{"compound": "Li6Pb4TaNbN8", "space_group": "C2", "method": "rev-vdW-DF2", "calculated energy gap [eV]": 1.58}
{"compound": "Mo₃TaSe₆Te₂", "space_group": "Cm", "system": "uniaxially strained by -1% along [100]", "method": "HISS", "calculated energy gap [eV]": 0.00}
{"compound": "selenium trioxide", "space_group": "P6₃22", "method": "hybrid DFT (HSE06)", "calculated energy gap [eV]": 0.31}
{"compound": "Hg3PdGa2Al3", "space_group": "P-62m", "system": "on the lattice of Mg3PdGa2Al3", "method": "hybrid DFT (HSE06)", "calculated energy gap [eV]": 0.00}
{"compound": "Co₂PtCuO₄", "space_group": "P2/c", "method": "DFT-PBEsol", "calculated energy gap [eV]": 0.00}
{"compound": "SiGe₇", "space_group": "P-4m2", "method": "DFT (r2SCAN)", "calculated energy gap [eV]": 0.48}
{"compound": "YCu4Al2", "space_group": "I4/mmm", "system": "-1.2% biaxial strain in the (001) plane", "method": "GAM", "calculated energy gap [eV]": 0.00}
{"compound": "Hg₅SnS₃TeSe₂", "space_group": "Cm", "system": "fixed SnPb₅S₃TeSe₂ cell", "method": "hybrid DFT (HSE06)", "calculated energy gap [eV]": 0.72}
{"compound": "Pt₂HfSe₅Te", "space_group": "P3m1", "system": "+1.5% equibiaxial strain in (0001), other strain components zero", "method": "HSE12s+SOC", "calculated energy gap [eV]": 0.00}
{"compound": "SnZnAg₂S₂Te₂", "space_group": "Fmm2", "method": "hybrid DFT (HSE06)", "calculated energy gap [eV]": 0.18}
{"compound": "PtCo₂", "space_group": "Cmcm", "system": "up-up-down-down spin configuration", "method": "WC", "calculated energy gap [eV]": 0.00}
{"compound": "ZnMg₃O₄", "space_group": "Pmmm", "method": "GW (G0W0 from PBE)", "calculated energy gap [eV]": 5.26}
{"compound": "Ca₃Sr₃As₄Sb₂", "space_group": "P-62m", "method": "r²SCANh", "calculated energy gap [eV]": 0.51}
{"compound": "Sn₂TaZrTe₈", "space_group": "P2/m", "method": "DFT (LDA)", "calculated energy gap [eV]": 0.00}
{"compound": "Al₈Ru₂Ni₃Rh₃", "space_group": "P4/mmm", "system": "P4/mmm site ordering, fraction of unlike pairs = 67%", "method": "HSE03+SOC", "calculated energy gap [eV]": 0.00}
{"compound": "C₄H₅N₃O₂", "space_group": "P1", "system": "under 3 GPa pressure", "method": "HSE06+D3", "calculated energy gap [eV]": 2.97}
{"compound": "C₁₄H₁₆N₂O₆", "space_group": "P-1", "system": "under 8 GPa pressure", "method": "DD-r²SCANH", "calculated energy gap [eV]": 2.78}
{"compound": "CuV₂", "space_group": "P-3m1", "method": "hybrid DFT (HSE06)", "calculated energy gap [eV]": 0.00}
{"compound": "ZrTiVN3", "space_group": "P3m1", "system": "+2.4% biaxial strain in the (0001) plane", "method": "revTPSS", "calculated energy gap [eV]": 0.00}
{"compound": "Pb₂In₄RhLa₂", "space_group": "I4/mmm", "system": "fixed La₂RhIn₄Ge₂ cell", "method": "hybrid DFT (HSE06)", "calculated energy gap [eV]": 0.00}
{"compound": "SnNb₃S₅Se₃", "space_group": "P3m1", "method": "hybrid DFT (HSE06)", "calculated energy gap [eV]": 0.00}
{"compound": "beta-yttrium fluorosulfide", "method": "DFT (r2SCAN)", "calculated energy gap [eV]": 3.00}
{"compound": "Hg₃MgS₄", "space_group": "R3m", "method": "r²SCAN+rVV10", "calculated energy gap [eV]": 0.31}
{"compound": "Sn₂CuAg₂", "space_group": "I4mm", "method": "DFT-PBEsol", "calculated energy gap [eV]": 0.00}
{"compound": "chalcopyrite-type CuPN₂", "system": "+2.4% equibiaxial strain in (001)", "method": "HSEsol", "calculated energy gap [eV]": 3.33}
{"compound": "B₅AlP₅As", "space_group": "P3m1", "system": "uniaxially strained by -3% along [11-20]", "method": "hybrid DFT (HSE06)", "calculated energy gap [eV]": 0.00}
{"compound": "Ni₃C₂", "space_group": "P4/mbm", "system": "under 6 GPa pressure", "method": "DFT-PBEsol", "calculated energy gap [eV]": 0.00}
{"compound": "AlRhTa₄", "space_group": "I422", "method": "HSE12s", "calculated energy gap [eV]": 0.00}
{"compound": "SnRuLa", "space_group": "P4/nmm", "method": "DFT (r2SCAN)", "calculated energy gap [eV]": 0.00}
{"compound": "Sn₂PbCaTe₄", "space_group": "P2/m", "method": "mBEEF", "calculated energy gap [eV]": 0.60}
{"compound": "LaPdCuLi", "space_group": "R3m", "system": "+3.6% shear strain between [11-20] and [1-100]", "method": "vdW-DF-cx", "calculated energy gap [eV]": 0.00}
{"compound": "Ta₂Sn₃Zr₃N₂", "space_group": "Fmmm", "method": "hybrid DFT (HSE06)", "calculated energy gap [eV]": 0.00}